Simulation summary

We ran PBE0-D4//rev-vdW-DF2 on gaseous CuC8H17N2 in the saturated vapor over solid Cu2(iPr-amd)2 (molecular solid, C2/c, 4 f.u. per primitive cell) (remark: the same calculation in rev-vdW-DF2 missed its lab check on differences between like compounds; melting and decomposition are ignored; this method overstates metal-organics' vapor pressures, on average over tenfold; a very soft mode may overstate the entropy and pressure) and found that its mole fraction (at the temperature where the vapor pressure is 1 Torr) is 1.8e-19.
We ran r2SCAN-D4//rev-vdW-DF2 on gaseous Ba2(C9H19N4)4 in the saturated vapor over solid Ba2(C9H19N4)4 (C9H19N4 has SMILES CC(=CC(C)=NN(C)C)[N-]N(C)C) (P-1 phase, molecular solid, 1 formula unit in each primitive cell) (remark: the same calculation in rev-vdW-DF2 missed its lab check on differences between like compounds; melting and decomposition are ignored; this method overstates metal-organics' vapor pressures, on average over tenfold; a very soft mode may overstate the entropy and pressure) and found that its mole fraction (at the temperature where the vapor pressure is 1 Torr) is 0.00032.
We ran rev-vdW-DF2 on gaseous Al3(C6H18PSi2)3H6 in the saturated vapor over solid Al3(C6H18PSi2)3H6 (C6H18PSi2 has SMILES C[Si](C)(C)[P-][Si](C)(C)C) (molecular crystal, space group P63) (remark: this method missed its lab check on differences between like compounds; melting and decomposition are ignored; this method overstates metal-organics' vapor pressures, on average over tenfold; this functional's sublimation energies depend on the pseudopotentials) and found that its mole fraction (at the temperature where the vapor pressure is 1 Torr) is 1.
When gaseous Zr2(thd)2(OiPr)6 in the saturated vapor over solid Zr2(thd)2(OiPr)6 (molecular crystal, space group P-1, 1 formula unit per primitive cell, idealized ordered version of a disordered crystal) is calculated with PBE0-D4//rev-vdW-DF2 (remark: the same calculation in rev-vdW-DF2 missed its lab check on differences between like compounds; melting and decomposition are ignored; this method overstates metal-organics' vapor pressures, on average over tenfold; a very soft mode may overstate the entropy and pressure), the mole fraction (at the temperature where the vapor pressure is 1 Torr) is 0.37.